Computed values

DFT-HSE06 run on O vacancy in low-density a-InGaZnO4 (density 4.75 g/cm³), O site coordinated to 3 In, mean of 3 sites (remark: a learned potential made the glass; not checked against measurements) finished: lowest single-hop barrier (charge +2, the vacancy moves) = 0.42 eV
HISS run on hydrogen interstitial (H_i) in a-In-Ga-Zn-O with In:Ga:Zn = 1:4:1, site average (remark: a learned potential made the glass; not checked against measurements; in r2SCAN it would probably ionise first at some sites) finished: lowest single-hop barrier (charge -1, H moves among the metals) = 0.99 eV